[rev-vdW-DF2] cyclo[CCCH2CH2CCCH2CH] adsorbed on Ru(0001): d_min(C–Ru), adsorbate C to surface Ru = 2.01 Å, r_max(C–C), adsorbate-internal bonds = 1.56 Å